With r2SCAN-L, we obtain for rhombohedral F6GeNi (space group No. 148) (remark: doubtful: it includes the strain energy of another functional's geometry) a formation energy of -2.32 eV atom⁻¹.

Calculations on rhombohedral Ga5InP6 (space group No. 146) with DFT-LDA yield a formation energy of -0.37 eV atom⁻¹.

With r²SCAN, we obtain for BaMnCoP2 (space group I-4m2) a formation energy of -0.83 eV atom⁻¹.

Calculations on Ca3Zr2TiN6 (space group C2/m) with GGA-PBEsol yield a formation energy of -1.60 eV atom⁻¹.

Calculations on CsGdO2 (space group P63/mmc) with r²SCAN yield a formation energy of -2.85 eV atom⁻¹.

Calculations on Pd5In7 (space group I4mm) with SevenNet-l3i5 (machine-learned potential) yield a formation energy of -0.46 eV atom⁻¹.

Calculations on monoclinic Co2FeGaIn3 (space group No. 12) with r²SCAN (remark: doubtful) yield a formation energy of 0.13 eV atom⁻¹.

Calculations on tetragonal CuPt2Si (space group No. 123) with GGA-PBEsol yield a formation energy of -0.38 eV atom⁻¹.

Calculations on MgZr2N (space group R3m) with PET-OMat-S (machine-learned potential) yield a formation energy of -0.90 eV atom⁻¹.

Calculations on rhombohedral BiMg2O6Sb (space group No. 148) with GGA-PBEsol yield a formation energy of -1.95 eV atom⁻¹.

With rev-vdW-DF2, we obtain for orthorhombic Ca2CuSi (space group No. 38) a formation energy of -0.34 eV atom⁻¹.

Calculations on trigonal Cd5Se2Te4Zn (space group No. 156) with TM (remark: doubtful: the cell isn't fully relaxed) yield a formation energy of -0.38 eV atom⁻¹.

Calculations on monoclinic ordered ZrS0.5Se1.5 (space group No. 12) with r²SCAN (remark: doubtful: it includes the strain energy of another functional's geometry) yield a formation energy of -1.64 eV atom⁻¹.

Calculations on trigonal AlInN3Sc (space group No. 156) with DFT-LDA yield a formation energy of -1.43 eV atom⁻¹.

With r²SCAN, we obtain for W3Cr5 (space group P4/mmm) a formation energy of 0.22 eV atom⁻¹.

Calculations on monoclinic Cu2MgSe3SnTe (space group No. 8) with HSE yield a formation energy of -0.60 eV atom⁻¹.

With GGA-PBEsol, we obtain for rhombohedral HfPd3Se5 (space group No. 146) a formation energy of -0.43 eV atom⁻¹.

With TPSS, we obtain for TiZnIn2 (space group P4/mmm) (remark: doubtful: it includes the strain energy of another functional's geometry) a formation energy of -0.14 eV atom⁻¹.

With BEEF-vdW, we obtain for trigonal SnY2Zn6 (space group No. 164) (remark: doubtful: it includes the strain energy of another functional's geometry) a formation energy of -0.29 eV atom⁻¹.

Calculations on tetragonal KSe8 (space group No. 139) with HSE yield a formation energy of -0.05 eV atom⁻¹.

Calculations on monoclinic In2N4ZnZr (space group No. 6) with WC (remark: doubtful: it includes the strain energy of another functional's geometry) yield a formation energy of -0.43 eV atom⁻¹.

With rev-vdW-DF2, we obtain for tetragonal Ni3W (space group No. 139) a formation energy of -0.10 eV atom⁻¹.

Calculations on Ba2PtCu (space group Amm2) with DFT-LDA yield a formation energy of -0.36 eV atom⁻¹.

With SOGGA11, we obtain for hexagonal In4LaSc (space group No. 191) a formation energy of -0.46 eV atom⁻¹.

Calculations on Pt3Au2 (space group P-3m1) with AM05 (remark: doubtful: it includes the strain energy of another functional's geometry) yield a formation energy of 0.06 eV atom⁻¹.

Calculations on orthorhombic AgTaTe3 (space group No. 63) with PET-OMat-S (machine-learned potential) yield a formation energy of -0.18 eV atom⁻¹.

With MACE-MPA-0 (machine-learned potential), we obtain for TiCu2Co2 (space group I4/mmm) a formation energy of 0.06 eV atom⁻¹.

Calculations on orthorhombic AlAs3Ga2 (space group No. 25) with DFT-LDA (remark: doubtful: it includes the strain energy of another functional's geometry) yield a formation energy of -0.38 eV atom⁻¹.

Calculations on tetragonal BaGaInTe4 (space group No. 111) with LAK (remark: doubtful: it includes the strain energy of another functional's geometry) yield a formation energy of -0.92 eV atom⁻¹.

With HSE, we obtain for orthorhombic Co2Mg6Ni3Rh (space group No. 71) a formation energy of -0.03 eV atom⁻¹.

Calculations on orthorhombic ordered Al0.5In0.5Pt (space group No. 25) with PET-OMat-S (machine-learned potential) yield a formation energy of -0.64 eV atom⁻¹.

With WC, we obtain for Ca2SbH (space group P4/nmm) a formation energy of -1.01 eV atom⁻¹.